free-standing HfO2 slab (parent phase: monoclinic P21/c, orientation: (-111), cation layers: 6), bare, doped with 2 Lu for Hf and 1 O vacancy per 44 Å² cell, dopants in the outermost cation layer
functional: r²SCAN+rVV10
remark: not checked against measurements
solution energy (taking up bixbyite Lu2O3 and giving off monoclinic HfO2): -0.197 eV per Lu
dopant-induced shift in the vacuum-level step ΔE_vac (dopant side minus far side): -0.89 eV